Computed values

| compound | space group | system | functional | remark | result |
|---|---|---|---|---|---|
| Sn3CGe2 | I-4m2 | +4.5% uniaxial strain along [110] | PBEsol | - | cell volume per atom 24.2 Å³ per atom |
| GaP | P6₃/mmc | - | WC | doubtful: it includes the strain energy of another functional's geometry | energy relative to the R3̄m phase 264.6 meV atom⁻¹ |
| Pb₂TiCrO₆ | P4/mmm | - | WC | - | net magnetization 0.20 Bohr magnetons per atom |
| SiO₂ | Pna2₁ | +2.4% axial strain in the [010] direction | PBEsol | - | elastic strain energy 0.804 meV atom⁻¹; σ (uniaxial, tension positive) 1.070 GPa |